Crystal  Space group  System  Theory  Remark  Result
4H-silicon carbide  -  S_C, 4H polytype, charge +1, spin 1/2, on the hexagonal site of C, about Cs symmetry, nucleus: C with 4 Si at 1.84 to 1.89 Å, 1.84 Å from the atom with the most spin  HSE06  -  ¹³C isotropic hyperfine parameter a_iso 36.1 MHz; ¹³C anisotropic hyperfine parameter b (A∥ = a + 2b) 0.79 MHz; integrated spin magnetization in the atom's Voronoi volume 0.027 electrons; s-orbital spin population in the atom's PAW sphere 0.005 electrons
initial complex formed between Ta(CH3O)3(OH)2 and H2O in the gas phase before protolytic cleavage to Ta(CH3O)2(OH)3 and CH3OH  -  total electron spin 0  ωB97M-V//ωB97X-D3(BJ)  not checked against measurements  ΔH_298 with respect to the isolated reactants -44.1 kJ mol⁻¹
Mo2C  Pbcn  ζ-Fe2N-type structure, axes a < c < b, in shear on (010) along [100], other stresses relaxed  RPBE  the same calculation in r2SCAN missed its lab check; in r2SCAN an instability sets in before the peak  theoretical shear strength at the first true-stress peak 25.1 GPa
sodium at the coincidence-lattice interface of copper (111) with the (0001) face of β-phase Si3N4  -  most favorable segregation site, 1 solute per 0.50 nm², supercell with 9:1 surface cells, rotation angle 0°, in-plane strains in Si3N4 of -0.3% and -0.3%  r2SCAN  an idealized interface, with no sites tried inside the Si3N4  shortest Na-N distance from the solute 2.23 Å; shortest Na-Cu distance from the solute 2.57 Å; shortest Na-Si distance from the solute 2.89 Å; q_Bader of the Na solute 0.80 e; V_Vor(Na solute) 14.3 Å^3
a 6-atom Ru cluster on monolayer MoTe2  -  lowest form found, unreacted with the surface  rev-vdW-DF2  the same calculation in r2SCAN+rVV10 missed its lab check; rests on an intact structure that is metastable against reacting with the surface; its magnetic state differs between methods  ΔE per atom relative to bulk metal 2.67 eV; cohesive energy per atom of the adsorbed cluster, including its bonding to the surface, vs. free atoms (positive = bound) 4.49 eV; fragmentation energy, N → 4 + 2 atoms, both fragments adsorbed 3.07 eV; fragmentation energy, N → 3 + 3 atoms, both fragments adsorbed 3.81 eV
amorphous gallium zinc oxide with an atomic Ga:Zn ratio of 1:1  -  Ga atom (bonded to 5 O; to 4 O without the defect; 3.82 Å from the defect) at interstitial H (charge -1; as a hydroxyl; nearest metals Zn at 2.6 Å, Ga at 2.6 Å, Zn at 2.7 Å, Zn at 2.8 Å and Ga at 2.9 Å)  HSE06 on r²SCAN geometries  such values missed their lab check; a learned potential made the glass; metals trap two of the electrons  ⁷¹Ga quadrupolar coupling constant C_Q 17.2 MHz
amorphous indium gallium oxide with an atomic In:Ga ratio of 1:5  -  In atom (bonded to 6 O; 3.67 Å from the defect) at an O vacancy holding two H (charge 0; as two H on metals; the missing O was bonded to 3 Ga; nearest metals Ga at 2.0 Å, Ga at 2.1 Å, Ga at 2.5 Å, Ga at 3.4 Å and In at 3.5 Å)  HSE06 on r²SCAN geometries  such values missed their lab check, which had only other elements; a learned potential made the glass  ¹¹⁵In NQCC (C_Q) -273 MHz
bare C54-TiSi2(001)  -  Ti atom (in C9H24N3Ti; bonded to 3 N, and to 2 Si and Ti of the surface) of reacted Ti(NEtMe)4 (split into C9H24N3Ti (on Si and Ti) and C3H8N (on Ti)), coverage 0.64 per nm²  r²SCAN ΔSCF on r²SCAN+rVV10 geometries  its lab check passed, but had no case like this; the thin slab distorts; the surface is metastable, as it has a lower form; other products may be lower; less sure for a transition metal in a compound  titanium 2p3/2 core-electron binding energy shift (ΔCEBE) from the same level in the substrate 1.40 eV; initial-state term of ΔEB(Ti 2p3/2) relative to the substrate line 1.50 eV; screening component of the substrate-referenced titanium 2p3/2 binding-energy shift -0.10 eV
surface Al(CH3)2Cl splitting into Al(CH3)Cl and CH3, all adsorbed, on Al/Ir-terminated IrAl(110) precovered with 7.8 CH3 per nm²  -  surface cell area 1.02 nm²  harmonic transition-state theory on rev-vdW-DF2  this method missed its lab check on clean surfaces' barriers; the barrier may be too high, as the path starts above the reactants' lowest state; a structure isn't fully relaxed; may be too fast, as any rise to the separated fragments isn't counted  log₁₀ of the forward rate constant kf (s⁻¹) at 200 °C -14.8; log₁₀ of the forward rate constant kf (s⁻¹) at 300 °C -10.3; log₁₀ of the forward rate constant kf (s⁻¹) at 400 °C -7.0; log10 of the reactive sticking coefficient at 300 °C, neglecting site blocking by the layer -22.8
barium-doped o-HfO2 (Pbcn), dopant content 6.25% of cation sites, compensating oxygen-vacancy content 3.12% of oxygen sites  -  lattice-matched to the polar phase's (111) plane under +2% biaxial strain, own minimum-energy orientation, cation disorder from a single Hf30Ba2O62 SQS  PBEsol  not checked against measurements  ΔE relative to the polar Pca2_1 film 48.4 meV per formula unit
amorphous SiO_x (x = 1.5) in a supercell of composition Si44O66  -  reaction Si-Si + H2 → Si-H + H-Si of one molecule with one Si-Si bond, at one 2.34 Å bond picked as typical, with the attacked Si bonded to 2 O and 2 Si, and the leaving Si to 4 Si at angles of 96°, 97° and 104° to the bond, at the transition state  r²SCAN+rVV10  the glass is a bond-switching model; other bonds change too  Bader charge on the attacked Si atom 2.18 e; net Bader charge on the departing Si 0.23 e; QTAIM charge of the molecule's attacking H atom -0.45 e; net Bader charge on the transferring H -0.67 e
Au at the Σ3 (112)[1-10] symmetric tilt grain boundary in bcc Mo  -  one solute atom per 0.73 nm²  RPBE  the same calculation in r2SCAN missed its lab check  solute binding energy at the most stable site relative to a substitutional site in bulk Mo, negative if bound -0.50 eV
amorphous gallium zinc oxide with an atomic Ga:Zn ratio of 5:1  -  Zn atom (with a share of the trapped electrons; neighbours O at 2.05, 2.08 and 2.13 Å; nearest metal Ga at 2.60 Å; 1.84 Å from the defect) at an O vacancy (charge 0; the missing O was bonded to 2 Ga and 1 Zn; nearest metals Ga at 1.3 Å, Zn at 1.8 Å, Ga at 2.4 Å, Ga at 2.9 Å and Zn at 3.5 Å)  HSE06 on r²SCAN geometries  such values missed their lab check; a learned potential made the glass  C_Q(⁶⁷Zn) 18.0 MHz; asymmetry parameter η of the electric field gradient tensor 0.46
Sc/InSe monolayer with one upper-face Se monovacancy (one Sc atom, no substrate)  -  at its adsorption site for approach from above, sheet supercell of 63 atoms  HSE06+rVV10 on r²SCAN+rVV10 geometries  -  top filled electronic level, measured from the vacuum level on the side where the atom sits -5.10 eV; ε_LUMO relative to E_vac on the atom's side -3.91 eV
Pb_Sn point defect in suspended monolayer 1T-SnSe2  -  -  HSE06  a lower bound, as the guest's own compounds aren't counted; not checked against measurements  E^f(q = 0) at the Sn-rich limit, Pb chemical potential set by bulk fcc Pb 1.15 eV; E^f(q = 0) at the Se-rich limit, Pb chemical potential set by bulk fcc Pb -0.07 eV
CH3CCHC(CH3)O(a) → CH3CCHCCH3(a) + O(a) on the Al-terminated (10-11) face of Ni2Al3  -  -  r²SCAN+rVV10//rev-vdW-DF2  the same calculation in rev-vdW-DF2 missed its lab check  forward activation barrier from the adsorbed reactant 0.39 eV
hydroxylated alpha-Al2O3 (0001) carrying 15.3 × 10¹⁴ bridging OH/cm²  -  band of the symmetric Si-Cl stretch of Cl bonded to Si (mixed with the motion of the slab's own bonds; skeletal bend at Al bonded to six O; one mode per cell) at the reacting site after the step O-H* + Si(nPr)Cl3 → O-Si(nPr)Cl2* + HCl, cell area 1.4 nm²  r²SCAN+rVV10  not checked against measurements; the product may have lower forms; less sure, as it couples to atoms that were held  out-of-plane IR intensity per cell 1.6 km/mol
dititanium nitride  P4_2/mnm  vacancy-assisted Sc migration, Ti-site substitutional–vacancy pair, vacancy also on the Ti site  RPBE on r²SCAN geometries  not checked against measurements  vacancy–solute binding energy, positive for attraction 0.08 eV
aqueous equilibrium [Ba(C2H5O7P2)(H2O)6]⁻ ⇌ [Ba(C2H4O7P2)(H2O)4]²⁻ + 2 H2O + H⁺  -  ligand, in any protonation state: 1-hydroxyethane-1,1-diphosphonate  r²SCAN-D4/SMD//B3LYP-D4 with no outer waters and a literature proton hydration energy  the same calculation in ωB97M-V/SMD missed its lab check; the method's mean absolute error on like measurements is 4.0 log units  pKa value at 25 °C 13.1
adsorbate-free Si0.5Ge0.5(001)-2×1  -  band of the rock of SiH2 bonded to C and Si (mixed with the motion of the slab's own bonds; Si-Si stretch of SiH2 bonded to C and Si; one mode per cell) at the reacting site after the step SiH3CH3(g) → SiH2CH3* + H* (at the two atoms of one dimer (bare Si and bare Si)), cell area 2.5 nm²  PBEsol  not checked against measurements; the product may have lower forms; rough, from few k-points  infrared intensity per cell, sum of the two in-plane polarizations 7.4 km/mol
gas-phase dissociative electron attachment e⁻ + SbH(tBu)2 → Sb(tBu)2 + H⁻  -  -  PBE0-D3(BJ)//ωB97X-D3(BJ)  not checked against measurements  thermochemical threshold Eth(0 K) 2.16 eV
amorphous InGaZnO4 capped with amorphous Al2O3  -  Zn atom (bonded to 3 O at 1.91 to 2.11 Å and 1 S at 2.27 Å; bonded to the added S; 1.7 Å into the amorphous InGaZnO4 from the interface) at an O vacancy with added S (charge 0; 2.6 Å into the amorphous InGaZnO4 from the interface) in a stack  HSE06  one small model of the interface  ground-state Zn partial charge from intrinsic atomic orbitals 1.48 e
reaction Al(N(CH3)2)2(CH3)* → Al(N(CH3)2)(CH3)* + N(CH3)2* on Al-terminated Al3Ti(110) precovered with 8.6 C per nm²  -  surface cell area 1.4 nm²  RPBE//rev-vdW-DF2  the layer has a lower arrangement that the search missed; the surface itself rearranges; counts from the reactant's rearranged layer; may include a further rebuilding of the surface; any barrier to entering the layer is left out  apparent activation barrier, referenced to the gas-phase reactant -2.15 eV
second transition state in the aqueous oxidation of the Si-Si bond of Si(OH)3-Si(GeH3)3 (a cluster model of SiGe) by peracetic acid  -  3 further explicit waters, etchant at 1 mol/L, multistep oxidation; at this point: H transfer  B3LYP-D4/C-PCM  -  distance between the central Si and the leaving Si 2.369 Å; imaginary frequency (absolute value) 566 1/cm
β-Ga2O3  C2/m  Os on Ga's site, on the Ga site with 6 O neighbours at a mean 2.00 Å, net spin 2 μB at charge +1 and 1 μB at charge 0  HISS + one-dimensional multiphonon theory with HSE06 coupling  other routes probably dominate; such values missed their lab check badly, and real capture can be far faster  direct MPE electron capture cross section at room temperature (initial charge +1) 3.2e-19 cm²
amorphous indium zinc oxide with an atomic In:Zn ratio of 1:2  -  Zn atom (bonded to 3 O; to 4 O without the defect; 1.70 Å from the defect) at an O vacancy (charge 0; the missing O was bonded to 4 Zn; nearest metals Zn at 1.4 Å, Zn at 1.6 Å, Zn at 1.7 Å, Zn at 2.3 Å and Zn at 3.1 Å)  HSE06 on r²SCAN geometries  such values missed their lab check; a learned potential made the glass  C_Q(⁶⁷Zn) 36.7 MHz
Si–Si bond-breaking reaction between HF and the silicon model molecule Si(OH)3-Si(OH)3 in H2O solution  -  3 additional explicit water molecules, 1 M etchant, associative mechanism  r²SCAN-D4/SMD//B3LYP-D4  this method missed its lab check  ΔG‡ at 25 °C (maximum rise in G from the reactants or any prior minimum) 79.8 kJ mol⁻¹; log10 k (Eyring, per bond, k in s⁻¹, 25 °C, 1 M etchant) -1.2
Rh(CH2CHCH2)(CO)* fragmentation step giving Rh(CO)* + CH2CHCH2* on an Rh(100) slab  -  -  harmonic transition-state theory on optB88-vdW//rev-vdW-DF2  the same calculation in rev-vdW-DF2 missed its lab check on barriers  log₁₀ of the forward rate constant kf (s⁻¹) at 200 °C 11.0; log₁₀ of the forward rate constant kf (s⁻¹) at 300 °C 11.3; log₁₀ of the forward rate constant kf (s⁻¹) at 400 °C 11.5; log10 of the reverse rate coefficient in s⁻¹ per surface site at 300 °C, for unit coverages of the reacting species 11.5
C vacancy (V_C) near the SiO2/4H-SiC(1-100) interface  -  at a depth of 5.6 Å in the 4H-SiC from interface 2, site bound to 4 Si  HSE06  one site in one model; this method missed its lab check  effective correlation energy U_eff at charge state +1 0.13 eV; effective correlation energy U_eff at charge state 0 0.96 eV; effective correlation energy U_eff at charge state -1 0.12 eV
a regular Si-N bond near the interface of Si3N4 on the polar faces of Al0.25Ga0.75N  -  1.1 Å into the amorphous Si3N4 from interface 2, the N face, (000-1), of Al0.25Ga0.75N against Si3N4, total charge 0, reaction: Si-N + H2 → Si-H + H-N  RPBE  one path at one site in one model; the bonds that change differ from those named; not checked against measurements  forward activation energy 2.51 eV; activation energy for the reverse reaction, Ea,r 2.07 eV; ΔE_rxn 0.44 eV
AlH(CH3)2 adsorbed on Al-terminated θ-CuAl2(001) precovered with 3.8 (Cp) per nm²  -  surface cell area 1.83 nm²  RPBE//rev-vdW-DF2  the same calculation in rev-vdW-DF2 missed its lab check on clean surfaces; the surface itself rearranges; an adsorbed state may be short-lived; the search may have missed a lower arrangement of the layer  adsorption energy E_ads (negative = bound) -0.13 eV
amorphous oxide with a metal composition of In:Ga:Zn = 1:3:2  -  O atom (bonded to 2 In and 2 Ga at 1.90 to 2.47 Å), quenched structure 6, no defects  r²SCAN with semicore states  such values missed their lab check; a learned potential made the glass  NQCC C_Q for ¹⁷O -3.31 MHz